Simulation summary

Q: What does r²SCAN give for the Ni_i defect in monoclinic Ga2O3 (q = +2, 2 unpaired spins)?
A: The shortest Ni–O interatomic distance is 1.91 Å, the bond-stretching force constant k between Ni and its nearest O neighbor is 10.1 eV/Å², the 2nd to 3rd shortest Ni–O interatomic distance is 1.99 Å, the Ni–O stretching force constant for the 2nd to 3rd nearest O atoms is 6.3 eV/Å², the nickel–oxygen separation for the 4th to 5th closest neighbouring oxygen atoms is 2.09 Å and the Ni–O stretching force constant for the 4th to 5th nearest O atoms is 3.1 eV/Å².